DyAsTe (Pnma)
functional: r2SCAN+rVV10
B0: 74 GPa

Cs2K5Au3 (Cmc2_1, #36)
functional: r2SCAN
B0: 8 GPa